Simulation summary

La4AlCl3 (Pm-3m, #221) was studied in DFT-PBEsol, where its ωln equals 9.6 meV, its clean-limit London penetration depth equals 66 nm, its ξ0 (clean limit) equals 953 nm and its λ⟨ω²⟩ equals 109 meV².

Within DFT-PBEsol, NaAl2Si2 (P-3m1, #164) is found to have an ωln of 15.6 meV, a clean-limit London penetration depth of 61 nm, a ξ0 (clean limit) of 876 nm and a λ⟨ω²⟩ of 243 meV².

Within DFT-r2SCAN, CoNi2Be2Si2 (R-3m) is found to have a volumetric mass density of 5.73 g/cm3, an energy relative to the most stable decomposition products of 12 meV per atom, a cohesive energy of 4.88 eV atom⁻¹ and an electronic DOS g(EF) of 0.18 per eV per atom.

Within DFT-r2SCAN, LuNiZn4 (P-6m2, #187) is found to have an enthalpy of formation of -0.35 eV atom⁻¹.